Relaxed structures from a DFT study of the reaction Si2H6* → 2 SiH3* on Si-terminated C54-TiSi2(111) precovered with 5.9 I per nm²

They can include metastable forms and reference structures, such as a clean host or a free molecule. Learned potentials proposed many of the starting structures, and made any amorphous part.

A slab (I8Si48Ti24), relaxed in rev-vdW-DF2 with the first 30 atoms held:
80
Lattice="11.8869 0 0 -3.2621 11.4608 0 0 0 25" pbc="T T F"
Si 0.07 2.651 6
Si 6.014 2.651 6
Si 2.945 6.471 6
Si 8.889 6.471 6
Si -0.123 10.292 6
Si 5.82 10.292 6
Si 3.042 1.896 6.934
Si 8.986 1.896 6.934
Si -0.026 5.716 6.934
Si 5.917 5.716 6.934
Si 2.849 9.536 6.934
Si 8.792 9.536 6.934
Ti 5.072 0.384 7.256
Ti 11.016 0.384 7.256
Ti 2.004 4.204 7.256
Ti 7.947 4.204 7.256
Ti -1.065 8.024 7.256
Ti 4.879 8.024 7.256
Ti -0.968 3.448 8.19
Ti 4.975 3.448 8.19
Ti 1.907 7.269 8.19
Ti 7.85 7.269 8.19
Ti -1.162 11.089 8.19
Ti 4.782 11.089 8.19
Si 1.062 1.936 8.512
Si 7.005 1.936 8.512
Si 3.937 5.757 8.512
Si 9.88 5.757 8.512
Si 0.868 9.577 8.512
Si 6.812 9.577 8.512
Si 3.982 1.185 9.445
Si 9.934 1.226 9.442
Si 0.886 5.026 9.441
Si 6.859 5.046 9.434
Si 3.785 8.846 9.43
Si -2.17 8.864 9.438
Si 2.89 3.44 9.699
Si 8.85 3.467 9.734
Si -0.179 7.3 9.723
Si 5.796 7.29 9.722
Si 2.726 11.087 9.686
Si 8.666 11.108 9.746
Si 2.846 6.538 10.487
Si 5.718 10.357 10.527
Si -0.022 2.671 10.608
Si 5.936 2.721 10.554
Si 8.791 6.488 10.598
Si -0.227 10.284 10.623
Ti 2.018 1.133 11.096
Ti 7.937 1.17 11.063
Ti -1.062 4.966 11.145
Ti 4.858 4.995 11.059
Ti 1.848 8.806 11.116
Ti 7.749 8.791 11.134
Ti 4.957 0.327 11.856
Ti 10.935 0.476 12
Ti 1.929 4.143 11.969
Ti 7.79 4.254 11.992
Ti -1.153 8.034 11.986
Ti 4.774 8.052 11.989
Si 9.775 2.729 12.143
Si 6.739 6.53 12.143
Si 3.955 2.649 12.226
Si 0.851 6.487 12.225
Si -2.24 10.351 12.194
Si 3.741 10.375 12.198
Si 3.181 6.234 12.827
Si 6.308 2.226 12.892
Si 6.07 10.081 12.879
Si -0.017 2.964 13.188
Si 8.889 6.663 13.163
Si -0.134 10.648 13.222
I 0.16 7.564 14.572
I 3.079 3.547 14.658
I 7.27 3.661 14.807
I 7.156 11.325 14.847
I 4.351 7.476 14.858
I -0.636 3.527 15.614
I 8.367 7.149 15.642
I -0.566 11.188 15.682
